transition-state theory on r2SCAN+rVV10 run on amorphous MoO3 with 4.1 OH per nm² (a model of molybdenum's native oxide), reaction Ru(PhEt)(Et-chd) → C16H21Ru* + H* (by C-H scission; Ru(PhEt)(Et-chd) = (1-ethyl-1,4-cyclohexadiene)(ethylbenzene)ruthenium), 1.46 nm² cell, gas at 10 Pa (remark: this method missed its lab check on sticking probabilities; a lower path may exist; an upper limit; from a constrained structure, not a true saddle; its electronic state is in doubt; one patch of a glass that a learned potential made; with estimated vibrations) finished: log10 of the first-order pre-exponential factor for reaction of the adsorbed species in s⁻¹ at 250 °C = 13.1, lg(k/s⁻¹) for the reaction starting from the adsorbed state, 250 °C = -2.9
transition-state theory on HSE06-D3(BJ)//r2SCAN+rVV10 run on amorphous HfO2 with 6.7 OH per nm², reaction O-H* + HfCp(NMe2)3 → O-Hf(C5H5)(NMe2)2* + HNMe2 (HfCp(NMe2)3 = (cyclopentadienyl)tris(dimethylamido)hafnium) at a full inhibitor layer of octylphosphonic acid (bound by OctPO3H2 + OH* → PC8H17O3* + H* + H2O; 5.0 per nm²), less one molecule per cell,, 1.19 nm² cell, gas at 10 Pa (remark: not checked against measurements; from a constrained structure, not a true saddle; one patch of a glass that a learned potential made; the final products' energy is unknown; the reference layer relaxed to a lower form; with estimated vibrations) finished: log₁₀ of the net reaction rate per surface site (s⁻¹) at 150 °C, side reactions ignored = -90.8, log₁₀ of the net reaction rate per surface site (s⁻¹) at 250 °C, side reactions ignored = -74.8, log₁₀ of the net reaction rate per surface site (s⁻¹) at 350 °C, side reactions ignored = -63.9
optB88-vdW//r2SCAN+rVV10 run on clean W(110), reaction MoOCl4 → MoOCl3* + Cl* at a full inhibitor layer of aniline (bound by aniline → C6H6N* + ½ H2; 2.7 per nm²), less one molecule per cell,, in-plane cell area 1.48 nm² (remark: not checked against measurements; from a constrained structure, not a true saddle) finished: transition-state energy referenced to the reactants at infinite separation = -5.02 eV, ΔE‡ (from the adsorbed state) = 0.49 eV
transition-state theory on ωB97M-V//r2SCAN+rVV10 run on methylated a-SiO2 (SiOCH model) with 2.8 Si-CH3 and 1.4 OH per nm², reaction [C2H3O2]* + Ru(C6H6)(chd) → [C2H3O2]Ru(C6H6)* + chd (Ru(C6H6)(chd) = (benzene)(1,3-cyclohexadiene)ruthenium) at a full inhibitor layer of acetic acid (bound by AcOH + OH* → C2H3O2* + H2O; 0.7 per nm²), supercell area 1.45 nm², p_gas = 10 Pa (remark: not checked against measurements; from a constrained structure, not a true saddle; one patch of a glass that a learned potential made; the products lie above the transition state; the separated products may be too high; the slab may have a lower form; with estimated vibrations) finished: log₁₀ of the net reaction rate per surface site (s⁻¹) at 150 °C, side reactions ignored = -35.6, log₁₀ of the net reaction rate per surface site (s⁻¹) at 250 °C, side reactions ignored = -28.8
transition-state theory on HSE06-D3(BJ)//r2SCAN+rVV10 run on amorphous Ta2O5 with 4.7 OH per nm², carrying the product of Ru(PhEt)(Et-chd) → RuC8H12* + C8H10* (and then C8H10 leaves to the gas), reaction Ru(Et-chd)* + H2 → RuH(Et-chd·H)*, 1.27 nm² cell, gas at 10 Pa (remark: not checked against measurements; a barrierless path may exist; a lower path may exist; includes a rearrangement of the surface; one patch of a glass that a learned potential made; the path runs on past a lower product; the precursor's own reaction is doubtful; the product can fall back, so it assumes a further step that takes 1 s; the slab has a lower form; with estimated vibrations) finished: log₁₀ of the net reaction rate per surface site (s⁻¹) at 150 °C, side reactions ignored = -17.1, log₁₀ of the net reaction rate per surface site (s⁻¹) at 250 °C, side reactions ignored = -16.0, log₁₀ of the net reaction rate per surface site (s⁻¹) at 350 °C, side reactions ignored = -15.3, log₁₀ of the net reaction rate per surface site (s⁻¹) at 450 °C, side reactions ignored = -14.7
transition-state theory on optB88-vdW//r2SCAN+rVV10 run on TiN(111), with a full layer of NH in the places of the next N, reaction Ru(dmbd)(CO)3 → Ru(dmbd)(CO)2* + CO (Ru(dmbd)(CO)3 = tricarbonyl(2,3-dimethylbutadiene)ruthenium), 0.93 nm² cell, gas at 10 Pa (remark: r2SCAN+rVV10 missed its lab check on sticking probabilities; a product has no bond to the surface, and might desorb; the saddle may be that of another motion) finished: log₁₀ of the net reaction rate per surface site (s⁻¹) at 150 °C, side reactions ignored = -8.8, log₁₀ of the net reaction rate per surface site (s⁻¹) at 250 °C, side reactions ignored = -7.1, log₁₀ of the net reaction rate per surface site (s⁻¹) at 350 °C, side reactions ignored = -5.9, log₁₀ of the net reaction rate per surface site (s⁻¹) at 450 °C, side reactions ignored = -5.0
transition-state theory on optB88-vdW//r2SCAN+rVV10 run on clean Cu(111), reaction Ru(EtCp)2 → C14H17Ru* + H* (by C-H scission; Ru(EtCp)2 = bis(ethylcyclopentadienyl)ruthenium) at a full inhibitor layer of 1,2-ethanedithiol (bound by ethanedithiol → C2H5S2* + ½ H2; 6.1 per nm²), less one molecule per cell,, supercell area 1.48 nm², p_gas = 10 Pa (remark: not checked against measurements; the inhibitors move aside, over an unknown barrier; the reference layer relaxed to a lower form; with estimated vibrations) finished: Arrhenius activation energy for reaction from the adsorbed state (250 °C) = 1.72 eV, lg(k/s⁻¹) for the reaction starting from the adsorbed state, 250 °C = -2.7, base-10 logarithm of the reverse rate coefficient in s⁻¹ at 250 °C = 11.3, log10 of the probability of reaction per gas-surface collision at 250 °C = -11.9
transition-state theory on r2SCAN+rVV10 run on clean Ru(0001), reaction Ru(acac)3 → Ru(acac)2* + acac* (Ru(acac)3 = tris(acetylacetonato)ruthenium) at a full inhibitor layer of (dimethylamino)trimethylsilane (bound by SiMe3(NMe2) → SiC5H14N* + ½ H2; 1.9 per nm²), less one molecule per cell,, supercell area 1.57 nm², p_gas = 10 Pa (remark: not checked against measurements; the product can fall back, so it assumes a further step that takes 1 s; with estimated vibrations) finished: log₁₀ of the net reaction rate per surface site (s⁻¹) at 150 °C, side reactions ignored = 4.1, log₁₀ of the net reaction rate per surface site (s⁻¹) at 250 °C, side reactions ignored = 2.7, log₁₀ of the net reaction rate per surface site (s⁻¹) at 350 °C, side reactions ignored = -0.1
transition-state theory on rev-vdW-DF2//r2SCAN+rVV10 run on H-terminated Ge(100)-(2×1), one H per surface dimer atom, reaction Ge-H* + MoF6 → Ge-F* + MoHF5, supercell area 1.28 nm², p_gas = 10 Pa (remark: not checked against measurements) finished: Arrhenius activation energy of the gaseous product's desorption step, 250 °C = 0.55 eV, log10 of the desorption rate constant of the gaseous product in s⁻¹ at 250 °C = 12.2
r2SCAN+rVV10 run on disordered RuO2 layer on Ru(0001), with 3.8 OH per nm² (a model of ruthenium's native oxide), carrying the product of O-H* + MoO2Br2 → O-MoO2Br* + HBr, reaction MoO2Br* + H2 → MoHO2* + HBr, in-plane cell area 1.57 nm² (remark: one patch of a glass that a learned potential made) finished: H–Br separation at the saddle point for the bond that forms = 1.73 Å, Mo–H separation at the saddle point for the bond that forms = 1.86 Å, H-H distance at the transition state, for a bond that the reaction breaks = 0.96 Å, Mo–Br separation at the saddle point for the bond that breaks = 3.47 Å, lower bound for the imaginary normal-mode frequency of the first-order saddle point = 195 cm^-1, zero-point vibrational energy (ZPVE) correction to the transition-state energy vs separated reactants = 0.10 eV
transition-state theory on ωB97M-V//r2SCAN+rVV10 run on Si(100)-(2×1), with one NH2 and one H on each dimer, and every NH2 on the same side of the row, reaction N-H* + HfCl4 → N-HfCl3* + HCl, 1.18 nm² cell, gas at 10 Pa (remark: r2SCAN+rVV10 missed its lab check on sticking probabilities; with estimated vibrations) finished: lg(k/s⁻¹) for the reaction starting from the adsorbed state, 250 °C = -0.1
r2SCAN+rVV10 run on amorphous Al2O3 surface with an OH density of 7.2 nm⁻², reaction [C6H6N]* + GaCl3 → Cl* + [C6H6N]GaCl2 at a full inhibitor layer of aniline (bound by aniline + OH* → C6H6N* + H2O; 4.5 per nm²), in-plane cell area 1.11 nm² (remark: an unconfirmed saddle; one patch of a glass that a learned potential made; the slab has a lower form) finished: q_B(reacting Al, TS) from Bader charge analysis = 2.54 e, q_B(reacting N, TS) from Bader charge analysis = -1.50 e, q_B(reacting Ga, TS) from Bader charge analysis = 1.61 e, q_B(reacting Cl, TS) from Bader charge analysis = -0.65 e
r2SCAN+rVV10 run on clean Mo(110), reaction MoO2Cl2 → MoO2Cl* + Cl* at a full inhibitor layer of benzenethiol (bound by PhSH → C6H5S* + ½ H2; 2.0 per nm²), less one molecule per cell,, in-plane cell area 1.54 nm² (remark: not checked against measurements) finished: reaction energy from the separated reactants to the adsorbed products = -5.59 eV
transition-state theory on r2SCAN+rVV10 run on clean c-TaN(100), distorted, MoCl5 adsorbed on a full inhibitor layer of pyridine (bound by pyridine → C5H4N* + ½ H2; 5.2 per nm²), in-plane cell area 1.54 nm² (remark: not checked against measurements; each molecule is taken to wait as the bound ion; the adsorbed precursor is ionized, so this holds only at about one per cell; the ideal slab's distortion is peculiar to this cell; the reference layer relaxed to a lower form; with estimated vibrations) finished: molecular desorption activation energy from the local Arrhenius slope at 400 °C = 2.43 eV, lg(A/s⁻¹) for desorption of the undissociated molecule, T = 400 °C = 16.8, base-10 logarithm of the rate constant for desorption of the intact molecule in s⁻¹ at 250 °C = -6.6, base-10 logarithm of the rate constant for desorption of the intact molecule in s⁻¹ at 400 °C = -1.3, base-10 logarithm of the rate constant for desorption of the intact molecule in s⁻¹ at 550 °C = 2.0
r2SCAN+rVV10 run on Si0.5Ge0.5(100) with OH on each dimer's Si and H on its Ge, on alternate sides of the row, reaction Ru(EtCp)2 → Ru(EtCp)* + EtCp* (with further changes of bonds, opening one of the surface's Si-Ge bonds; Ru(EtCp)2 = bis(ethylcyclopentadienyl)ruthenium), in-plane cell area 1.22 nm² (remark: one random arrangement of the alloy) finished: lower bound for the imaginary normal-mode frequency of the first-order saddle point = 95 cm^-1
r2SCAN+rVV10 run on bare Co(0001), reaction Ru(tmm)(CO)3 → C7H5O3Ru* + H* (by C-H scission; Ru(tmm)(CO)3 = tricarbonyl(trimethylenemethane)ruthenium) at a full inhibitor layer of butanal (bound by butanal → C4H7O* + ½ H2; 6.1 per nm²), less one molecule per cell,, 1.47 nm² cell (remark: not checked against measurements; the inhibitors move aside, over an unknown barrier; the reference layer relaxed to a lower form) finished: reaction energy from the separated reactants to the adsorbed products = 0.75 eV
optB88-vdW//r2SCAN+rVV10 run on OH-terminated hexagonal La2O3(0001) at a coverage of 10.0 OH nm⁻², reaction O-H* + Ru(EtCp)2 → O-Ru(EtCp)* + EtCpH (Ru(EtCp)2 = bis(ethylcyclopentadienyl)ruthenium) at a full inhibitor layer of butanethiol (bound by BuSH + OH* → C4H9S* + H2O; 5.8 per nm²), in-plane cell area 1.20 nm² (remark: not checked against measurements; crowded by its periodic images; from a constrained structure, not a true saddle; the slab has a lower form; the surface has many forms, and lower ones may exist) finished: ΔE‡ (from the adsorbed state) = 12.74 eV